DFT results

formula; case; method; remark; result
clean Si(001)-2×1, with one Ge atom in the nearest like top site that isn't bonded to the site; reaction GeH4(g) → GeH3* + H* (dissociative adsorption) at the two atoms of one dimer (bare Si and bare Si), 2.36 nm² cell; transition-state theory on rev-vdW-DF2//r²SCAN+rVV10; r2SCAN+rVV10 missed its lab check on barriers; "base-10 logarithm of the per-site rate (s⁻¹, per free site) of barrier crossing from the gas at 1 Torr and 400 °C 2.6; base-10 logarithm of the per-site rate (s⁻¹, per free site) of barrier crossing from the gas at 1 Torr and 600 °C 2.7; base-10 logarithm of the per-site rate (s⁻¹, per free site) of barrier crossing from the gas at 1 Torr and 800 °C 2.8; base-10 logarithm of the per-site rate (s⁻¹, per free site) of barrier crossing from the gas at 1 Torr and 1000 °C 2.9; log10 of the rate constant in s⁻¹ from the adsorbed state at 400 °C 9.2; log10 of the rate constant in s⁻¹ from the adsorbed state at 600 °C 9.9"
H-terminated Si(100)-(2×1) with one H per dimer atom; reaction Si-H* + AlCl3 → Si-AlCl2* + HCl (ligand exchange on a hydrogen-ended surface), A = 1.18 nm² per surface cell; transition-state theory on ωB97M-V//r²SCAN+rVV10; "not checked against measurements; the products lie above the transition state"; "base-10 logarithm of the per-site rate (s⁻¹, per free site) of barrier crossing from the gas at 1 Torr and 100 °C -11.2; base-10 logarithm of the per-site rate (s⁻¹, per free site) of barrier crossing from the gas at 1 Torr and 200 °C -8.4; base-10 logarithm of the per-site rate (s⁻¹, per free site) of barrier crossing from the gas at 1 Torr and 300 °C -6.6; base-10 logarithm of the per-site rate (s⁻¹, per free site) of barrier crossing from the gas at 1 Torr and 400 °C -5.2; log10 of the rate constant in s⁻¹ from the adsorbed state at 100 °C -9.6; log10 of the rate constant in s⁻¹ from the adsorbed state at 200 °C -4.8"
OH-terminated α-cristobalite SiO₂(101), 4.9 single SiOH/nm²; "reaction O-Ru(EtCp)* + O3 → O-Ru(EtCpO3)* (oxidant's insertion; following O-H* + Ru(EtCp)(dmpd) → O-Ru(EtCp)* + Hdmpd; the grafted Ru is bonded to one O and one OH of the surface; dmpd = 2,4-dimethylpentadienyl), A = 1.63 nm² per surface cell"; transition-state theory on RPBE//r²SCAN+rVV10; "not checked against measurements; a spin crossing wasn't calculated; its electronic state is in doubt; one determinant describes ozone poorly"; "base-10 logarithm of the per-site rate (s⁻¹, per free site) of barrier crossing from the gas at 1 Torr and 200 °C -3.1; base-10 logarithm of the per-site rate (s⁻¹, per free site) of barrier crossing from the gas at 1 Torr and 300 °C -2.2; base-10 logarithm of the per-site rate (s⁻¹, per free site) of barrier crossing from the gas at 1 Torr and 400 °C -1.5"
otherwise clean GaAs(001)-β2(2×4) surface; "reaction PH3(g) + CH3* → PH2* + CH4(g) (exchange with a surface group; the molecule's H atom bonds to the surface group's C atom, and the rest of the molecule stays on the surface) at a surface Ga atom at the trench's edge, H on an adjacent As, 2.55 nm² surface cell"; transition-state theory on RPBE//r²SCAN+rVV10; not checked against measurements; "base-10 logarithm of the per-site rate (s⁻¹, per free site) of barrier crossing from the gas at 1 Torr and 400 °C -8.4; base-10 logarithm of the per-site rate (s⁻¹, per free site) of barrier crossing from the gas at 1 Torr and 550 °C -6.4; base-10 logarithm of the per-site rate (s⁻¹, per free site) of barrier crossing from the gas at 1 Torr and 700 °C -5.1"
β-Si₃N₄(0001) (NH₂: 6.0 nm⁻², NH: 6.0 nm⁻²); etch step (*N)2(*NH)SiCl + HF(g) → (*N)2(*NH)SiF + HCl(g) (HF replacing Cl), simulation cell of 1.50 nm²; transition-state theory on HSE06-D3(BJ)//r²SCAN+rVV10 with a CCSD(T) cluster correction; r2SCAN+rVV10 missed its lab check on barriers; "log10 reaction rate (s⁻¹ per free site, from gas, 1 Torr, 25 °C) -19.3; log10 reaction rate (s⁻¹ per free site, from gas, 1 Torr, 250 °C) -9.6; log10 reaction rate (s⁻¹ per free site, from gas, 1 Torr, 600 °C) -4.3; log10 of the rate constant in s⁻¹ for reaction from the adsorbed state at 25 °C -16.1; log10 of the rate constant in s⁻¹ for reaction from the adsorbed state at 250 °C -3.6; log10 of the rate constant in s⁻¹ for reaction from the adsorbed state at 600 °C 2.9"
bare Ir(111); etch step CHF3(g) → CHF2 (on 1 Ir) + F (on 1 Ir) (CHF3 breaking its C-F bond), 1.02 nm² cell; transition-state theory on RPBE//r²SCAN+rVV10; "not checked against measurements; a structure isn't fully relaxed"; "log10 of the rate per empty site in s⁻¹ for gas-phase reactant at 1 Torr crossing the barrier at 25 °C -36.4; log10 of the rate per empty site in s⁻¹ for gas-phase reactant at 1 Torr crossing the barrier at 250 °C -19.6; log10 of the rate per empty site in s⁻¹ for gas-phase reactant at 1 Torr crossing the barrier at 600 °C -10.3"
Cl/Ge(110); "reaction SiH4(g) + Cl* → H* + SiH3Cl(g) (exchange with a surface group; the two bonds swap partners) at a surface Ge atom, A = 1.36 nm² per surface cell"; transition-state theory on r²SCAN+rVV10; "not checked against measurements; includes the strain of a crowded layer"; "base-10 logarithm of the per-site rate (s⁻¹, per free site) of barrier crossing from the gas at 1 Torr and 300 °C -12.3; base-10 logarithm of the per-site rate (s⁻¹, per free site) of barrier crossing from the gas at 1 Torr and 400 °C -10.1; base-10 logarithm of the per-site rate (s⁻¹, per free site) of barrier crossing from the gas at 1 Torr and 500 °C -8.4; log10 of the rate constant in s⁻¹ from the adsorbed state at 300 °C -5.7"
otherwise H-covered GaN(0001); "reaction H2(g) + C2H5* → H* + C2H6(g) (exchange with a surface group; the molecule's H atom bonds to the surface group's C atom, and the rest of the molecule stays on the surface) at a surface Ga atom, H on three top atoms in four, a neighbouring Ga bears H, 1.05 nm² cell"; transition-state theory on HSE06-D3(BJ)//r²SCAN+rVV10; not checked against measurements; "base-10 logarithm of the per-site rate (s⁻¹, per free site) of barrier crossing from the gas at 1 Torr and 700 °C -0.6; base-10 logarithm of the per-site rate (s⁻¹, per free site) of barrier crossing from the gas at 1 Torr and 900 °C 0.1; base-10 logarithm of the per-site rate (s⁻¹, per free site) of barrier crossing from the gas at 1 Torr and 1100 °C 0.7"
hydroxylated monoclinic HfO₂(1̄11) with 2.3 terminal and 2.3 bridging OH/nm²; "reaction O-Hf(NEtMe)3* + H2O → O-Hf(NEtMe)2(OH)* + HNEtMe (co-reactant's ligand exchange; following O-H* + Hf(NEtMe)4 → O-Hf(NEtMe)3* + HNEtMe; the grafted Hf is bonded to two O of the surface), A = 1.31 nm² per surface cell"; transition-state theory on HSE06-D3(BJ)//r²SCAN+rVV10; "r2SCAN+rVV10 missed its lab check on barriers; a higher saddle may lie on the way; the barrier may be largely the molecule's release from another site"; "base-10 logarithm of the per-site rate (s⁻¹, per free site) of barrier crossing from the gas at 1 Torr and 300 °C 1.4; base-10 logarithm of the per-site rate (s⁻¹, per free site) of barrier crossing from the gas at 1 Torr and 400 °C 1.4; log10 of the rate constant in s⁻¹ from the adsorbed state at 100 °C -3.0; log10 of the rate constant in s⁻¹ from the adsorbed state at 200 °C 0.3; log10 of the rate constant in s⁻¹ from the adsorbed state at 300 °C 2.5; log10 of the rate constant in s⁻¹ from the adsorbed state at 400 °C 4.1"
AlN(101̄0) terminated by Al–NH₂ and N–H groups (one per surface Al and N, respectively); reaction NH2* + H2S → SH* + NH3 (surface group's replacement), in-plane supercell area of 0.93 nm²; transition-state theory on HSE06-D3(BJ)//r²SCAN+rVV10; not checked against measurements; "log10 reaction rate (s⁻¹ per free site, from the gas, 1 Torr, 100 °C) -7.3; log10 reaction rate (s⁻¹ per free site, from the gas, 1 Torr, 200 °C) -5.4; log10 reaction rate (s⁻¹ per free site, from the gas, 1 Torr, 300 °C) -4.2; log10 reaction rate (s⁻¹ per free site, from the gas, 1 Torr, 400 °C) -3.3; log10 of the rate constant of crossing the barrier in s⁻¹ (from an intermediate, 100 °C) -3.0; log10 of the rate constant of crossing the barrier in s⁻¹ (from an intermediate, 200 °C) 0.2"
pristine rutile TiO₂(110); etch step CF3I(g) → CF3 (on 1 O and 1 Ti) + I (on 1 Ti) (CF3I breaking its C-I bond), surface area of 1.15 nm² per cell; transition-state theory on RPBE//r²SCAN+rVV10; "not checked against measurements; sensitive to the slab's thickness"; "log10 of the rate per empty site in s⁻¹ for gas-phase reactant at 1 Torr crossing the barrier at 25 °C -39.4; log10 of the rate per empty site in s⁻¹ for gas-phase reactant at 1 Torr crossing the barrier at 250 °C -21.9; log10 of the rate per empty site in s⁻¹ for gas-phase reactant at 1 Torr crossing the barrier at 600 °C -12.3"
clean Si(001)-2×1 having a lone carbon atom in the subsurface position just under the site; reaction Si2H6(g) → Si2H5* + H* (dissociative adsorption) at the two atoms of one dimer (bare Si and bare Si), A = 2.36 nm² per surface cell; transition-state theory on RPBE//r²SCAN+rVV10; r2SCAN+rVV10 missed its lab check on barriers; "base-10 logarithm of the per-site rate (s⁻¹, per free site) of barrier crossing from the gas at 1 Torr and 400 °C -0.8; base-10 logarithm of the per-site rate (s⁻¹, per free site) of barrier crossing from the gas at 1 Torr and 600 °C -0.2; base-10 logarithm of the per-site rate (s⁻¹, per free site) of barrier crossing from the gas at 1 Torr and 800 °C 0.2; base-10 logarithm of the per-site rate (s⁻¹, per free site) of barrier crossing from the gas at 1 Torr and 1000 °C 0.5"
otherwise H-passivated GaN(0001) slab in which one Sc replaces the nearest like top-layer atom not bonded to the reactive site; "reaction NH3(g) + CH3* → NH2* + CH4(g) (exchange with a surface group; the molecule's H atom bonds to the surface group's C atom, and the rest of the molecule stays on the surface) at a surface Ga atom, 75% H coverage of the top-layer atoms, H bonded to a neighbouring Ga, lateral cell area 1.05 nm²"; transition-state theory on r²SCAN+rVV10; "not checked against measurements; the barrier may be largely the molecule's release from another site; the surface rearranged as it relaxed"; "base-10 logarithm of the per-site rate (s⁻¹, per free site) of barrier crossing from the gas at 1 Torr and 700 °C -1.1; base-10 logarithm of the per-site rate (s⁻¹, per free site) of barrier crossing from the gas at 1 Torr and 900 °C -0.5; base-10 logarithm of the per-site rate (s⁻¹, per free site) of barrier crossing from the gas at 1 Torr and 1100 °C -0.1; log10 of the rate constant in s⁻¹ from the adsorbed state at 700 °C 5.4; log10 of the rate constant in s⁻¹ from the adsorbed state at 900 °C 6.7; log10 of the rate constant in s⁻¹ from the adsorbed state at 1100 °C 7.7"
pristine monoclinic ZrO₂(1̄11); etch step CH2F2(g) → CH2F (on 1 O) + F (on 1 Zr) (CH2F2 breaking its C-F bond), simulation cell of 1.33 nm²; transition-state theory on HSE06-D3(BJ)//r²SCAN+rVV10; not checked against measurements; "log10 reaction rate (s⁻¹ per free site, from gas, 1 Torr, 25 °C) -13.8; log10 reaction rate (s⁻¹ per free site, from gas, 1 Torr, 250 °C) -7.3; log10 reaction rate (s⁻¹ per free site, from gas, 1 Torr, 600 °C) -3.6; log10 of the rate constant in s⁻¹ for reaction from the adsorbed state at 25 °C -12.9; log10 of the rate constant in s⁻¹ for reaction from the adsorbed state at 250 °C -1.8; log10 of the rate constant in s⁻¹ for reaction from the adsorbed state at 600 °C 4.1"
bare a-InGaZnO₄; etch step CH2F2(g) → CH2F (on 1 O) + F (on 2 Zn) (CH2F2 breaking its C-F bond), simulation cell of 1.16 nm²; transition-state theory on r²SCAN+rVV10; "not checked against measurements; one patch of a glass that a learned potential made"; "log10 reaction rate (s⁻¹ per free site, from gas, 1 Torr, 250 °C) -4.2; log10 reaction rate (s⁻¹ per free site, from gas, 1 Torr, 600 °C) -1.6; log10 of the rate constant in s⁻¹ for reaction from the adsorbed state at 25 °C -11.5; log10 of the rate constant in s⁻¹ for reaction from the adsorbed state at 250 °C -1.1; log10 of the rate constant in s⁻¹ for reaction from the adsorbed state at 600 °C 4.4"
α-AlF₃(011̄2) decorated with a single added AlF₃ unit; ligand transfer F* + HCl → Cl* + HF, which hands Cl to the added Al atom (originally bonded to 5 F), surface area of 1.92 nm² per cell; transition-state theory on ωB97M-V//r²SCAN+rVV10; "r2SCAN+rVV10 missed its lab check on barriers; a higher saddle may lie on the way; the barrier may be largely the molecule's release from another site"; "log10 of the rate per empty site in s⁻¹ for gas-phase reactant at 1 Torr crossing the barrier at 150 °C -5.5; log10 of the rate per empty site in s⁻¹ for gas-phase reactant at 1 Torr crossing the barrier at 250 °C -4.0; log10 of the rate per empty site in s⁻¹ for gas-phase reactant at 1 Torr crossing the barrier at 350 °C -2.9; log10 of the rate constant (s⁻¹) from the adsorbed state at 150 °C -5.2; log10 of the rate constant (s⁻¹) from the adsorbed state at 250 °C -1.6; log10 of the rate constant (s⁻¹) from the adsorbed state at 350 °C 0.9"